Simulation summary

Task: estimate the optPBE-vdW result for a nanosheet of monoclinic CoPtSe₄ in P2/m, no. 10 (layer count 1).
Answer: workfunction 5.7 eV

Task: estimate the HISS result for a (112̄0) slab of rhombohedral Zr₂GaN in R3m, no. 160 (film 4.8 angstroms in thickness).
Answer: workfunction 3.4 eV

Q: What does r2SCAN meta-GGA give for a (110) film of Zr4N (about 11 Å thick, with Hf for the outermost Zr)?
A: The workfunction is 3.3 eV.

Q: What does DFT (PBEsol) give for the (100) surface of TlSe-type InGaSe2 in I4/mcm (8.1 Å film)?
A: The workfunction is 5.0 eV.

Task: estimate the DFT (PBEsol) result for a (101) slab of tetragonal FeIr₃Ga₂ in P4/mmm, no. 123 (film 8.5 angstroms in thickness).
Answer: workfunction 4.6 eV

Task: estimate the DFT (PBEsol) result for a (101) film of Sr2Ag2In (about 9 Å thick (on the ordered crystal's own axes)).
Answer: workfunction 2.7 eV

Q: What does r2SCAN meta-GGA give for the (100) surface of PdIn2 in Fddd (8.2 Å film)?
A: The workfunction is 4.1 eV.

Task: estimate the HSE06 hybrid DFT result for the (110) surface of Mo2C in Pbcn (3.7 Å film).
Answer: workfunction 3.5 eV
When Mo2C (phase not stated) is measured, the work function is 4.74 eV.

Task: estimate the HSE06 hybrid DFT result for the (10-10) surface of Hf3Zr3GaBi2 in P-62m (19.7 Å film).
Answer: workfunction 3.6 eV

Q: What does PBEsol+SOC give for the (010) surface of Pu in Fddd (9.7 Å film)?
A: The workfunction is 3.3 eV.

Task: estimate the optB86b-vdW+SOC result for a (100) slab of tetragonal UCuSb₂ in P4/nmm, no. 129 (film 6.4 angstroms in thickness).
Answer: workfunction 4.1 eV

Q: What does r2SCAN meta-GGA give for a nanosheet of monoclinic TaWMo₃S₁₀ in Cm, no. 8 (layer count 1)?
A: The workfunction is 5.9 eV.

Q: What does r2SCAN meta-GGA give for a (100) slab of tetragonal CaMgPt₂Al in I4̄m2, no. 119 (film 12.3 angstroms in thickness)?
A: The workfunction is 3.6 eV.

Task: estimate the DFT (PBEsol) result for the (001) surface of Mg4YAg in Pmma (15.3 Å film).
Answer: workfunction 3.4 eV

Q: What does r2SCAN meta-GGA give for a (100) slab of tetragonal CaPtSiGe₂ in I4mm, no. 107 (film 8.7 angstroms in thickness)?
A: The workfunction is 4.3 eV.

Q: What does HSE06 hybrid DFT give for a (0001)-cut slab of Ta₂Nb₅ (film thickness ~13 Å, {111}-oriented with respect to the parent cubic axes, V in place of the outermost Ta) (remark: doubtful: the result may owe much to the strain of another method's geometry)?
A: The workfunction is 4.1 eV.

Task: estimate the vdW-DF-cx result for a (100) slab of tetragonal LaIr₂In₂ in I4/mmm, no. 139 (film 4.3 angstroms in thickness) (remark: doubtful).
Answer: workfunction 3.6 eV

Task: estimate the HISS result for a (101) slab of tetragonal YCu₄Zn₂ in I4/mmm, no. 139 (film 7.8 angstroms in thickness).
Answer: workfunction 4.5 eV

Task: estimate the r2SCAN meta-GGA result for a (112̄0) slab of hexagonal Mg₃Ga in P6̄m2, no. 187 (film 7.9 angstroms in thickness).
Answer: workfunction 3.6 eV

Task: estimate the DFT (PBEsol) result for the (110) surface of V3Ru in Fm-3m (4.2 Å film).
Answer: workfunction 4.7 eV

Q: What does r2SCAN+SOC give for a (100) slab of orthorhombic Ni₂AgSn in Ama2, no. 40 (film 6.6 angstroms in thickness)?
A: The workfunction is 4.6 eV.

Q: What does DFT (PBEsol) give for a (111)-cut slab of Ti₆Al₂C (~14 Å thick, indexed on the ordered crystal's axes)?
A: The workfunction is 4.4 eV.

Q: What does DFT-LDA give for the (110) surface of Y5AsSb4 in I4/mmm (12.1 Å film)?
A: The workfunction is 4.4 eV.

Q: What does DFT-LDA give for a (111) slab of cubic Ni₆In₂N in Fm3̄m, no. 225 (film 4.3 angstroms in thickness)?
A: The workfunction is 4.9 eV.